DFT results

Task: estimate the PET-MAD-S 1.6 (machine-learned potential) result for Al2AsBi in I-42d.
Answer: lowest optical phonon at the zone centre (negative if imaginary) 57.74 cm⁻¹

Task: estimate the DFT-r2SCAN result for CdTlSbTe in R3m.
Answer: lowest optical phonon at the zone centre (negative if imaginary) 25.73 cm⁻¹

Q: What does PET-OMAD-S (machine-learned potential) give for YCuS2 in P2/m?
A: The lowest optical phonon at the zone centre (negative if imaginary) is 92.36 cm⁻¹.

Q: What does DFT-PBEsol give for PtAu2Zn in P4mm?
A: The lowest optical phonon at the zone centre (negative if imaginary) is 59.61 cm⁻¹, the resistivity from phonons at 300 K (in the basal plane) is 4.897 μΩ cm, the resistivity from phonons at 300 K (along c) is 4.596 μΩ cm, the electron-phonon coupling constant λ is 0.215 and the electrons' mean free path at 300 K is 22.08 nm.

Task: estimate the WC result for ScPbIO6 in P312.
Answer: lowest optical phonon at the zone centre (negative if imaginary) 65.87 cm⁻¹

Q: What does rev-vdW-DF2 give for P2Te2SeS in P-1?
A: The lowest optical phonon at the zone centre (negative if imaginary) is 47.02 cm⁻¹.

Task: estimate the PET-OMAD-S (machine-learned potential) result for ramsdellite titanium(IV) oxide (under 10 GPa pressure).
Answer: lowest optical phonon at the zone centre (negative if imaginary) 97.17 cm⁻¹

Task: estimate the DFT-HSE06 result for LaLuZrGa2 in I-4m2 (at 4 GPa).
Answer: lowest optical phonon at the zone centre (negative if imaginary) 89.12 cm⁻¹

Q: What does PET-OMat-S (machine-learned potential) give for Hf2MnFeRu4 in I4/mmm?
A: The lowest optical phonon at the zone centre (negative if imaginary) is 78.31 cm⁻¹.

Q: What does MACE-MPA-0 (machine-learned potential) give for ZnGeSe3 in R-3?
A: The lowest optical phonon at the zone centre (negative if imaginary) is 48.87 cm⁻¹.

Q: What does HISS give for ordered W1.5Mo0.5Ru in Cmmm?
A: The lowest optical phonon at the zone centre (negative if imaginary) is -73.47 cm⁻¹.

Q: What does SevenNet-l3i5 (machine-learned potential) give for Au3Ag2 in C2/m ((001)-plane biaxial strain: -1.2%)?
A: The lowest optical phonon at the zone centre (negative if imaginary) is 52.94 cm⁻¹.

Task: estimate the HSE06+D3(BJ) result for Zr2Sn2PtS10 in P-3m1 (at 1.5 GPa).
Answer: lowest optical phonon at the zone centre (negative if imaginary) 22.83 cm⁻¹

Task: estimate the DFT-PBEsol result for Ta2NbPt in Fm-3m.
Answer: lowest optical phonon at the zone centre (negative if imaginary) 121.6 cm⁻¹, electron-phonon coupling constant λ 0.805 and electrons' mean free path at 300 K 2.502 nm

Q: What does DFT-r2SCAN give for ordered Ca3In0.5Ga0.5O in Fm-3m?
A: The lowest optical phonon at the zone centre (negative if imaginary) is 45.83 cm⁻¹.

Task: estimate the DFT-HSE06 result for YSc2S3 in P-3m1.
Answer: lowest optical phonon at the zone centre (negative if imaginary) 132.5 cm⁻¹